First-principles data

ordered GeSe0.75S0.25 (space group P-1), Cr_{Ge} defect, ordered alloy, Wyckoff position 2i with 1 S and 2 Se neighbors at an average distance of 2.53 Å
functional: DD-RSH-CAM
remark: this method missed its lab check
only stable charge state: 0.00 e